compound  case  functional  remark  result
HCOOH(ads) on CH2CHCH2-precovered Mo(110) with a CH2CHCH2 areal density of 2.7 × 10^14 cm⁻²  simulation cell of 1.12 nm² in the surface plane  optB88-vdW//rev-vdW-DF2  the same calculation in rev-vdW-DF2 missed its lab check on clean surfaces  adsorption energy E_ads (negative = bound) -1.59 eV; ΔΔE_ads vs. clean surface (positive = weaker binding) 0.14 eV
hydroxylated monoclinic HfO2(001) (7.6 bridging OH per nm²) with adsorbed RuO4  not dissociated, surface concentration 0.95E14 cm-2  HSE06-D3//r2SCAN+rVV10  not checked against measurements  adsorption energy (negative if bound) -0.69 eV